First-principles data

amorphous oxide with a metal composition of In:Ga:Zn = 2:3:1, O atom (bonded to 1 In and 3 Ga at 1.90 to 2.56 Å), quenched, defect-free, sample ID 5
functional: LAK on r2SCAN geometries
remark: such values missed their lab check; a learned potential made the glass; the sign means little, as η is near 1
¹⁷O quadrupolar coupling constant C_Q: 1.86 MHz

amorphous indium-gallium oxide (1:2 In:Ga), O atom (bonded to 1 In and 2 Ga; 2.37 Å from the defect) at interstitial H (charge +1; as a hydroxyl; nearest metals Ga at 2.5 Å, Ga at 2.7 Å, Ga at 2.7 Å, In at 2.7 Å and Ga at 3.3 Å)
functional: r2SCAN
remark: such values missed their lab check; a learned potential made the glass
¹⁷O quadrupolar coupling constant C_Q: 5.60 MHz
ηQ: 0.75

amorphous oxide with a metal composition of In:Ga:Zn = 3:2:1, O atom (bonded to 1 In, 1 Ga and 1 Zn; 2.96 Å from the defect) at an O vacancy (charge +2; the missing O was bonded to 1 In, 1 Ga and 1 Zn; nearest metals Ga at 2.2 Å, In at 2.5 Å, Zn at 2.6 Å, In at 3.1 Å and Ga at 3.5 Å)
functional: r2SCAN
remark: such values missed their lab check; a learned potential made the glass
¹⁷O quadrupolar coupling constant C_Q: 4.52 MHz
ηQ: 0.89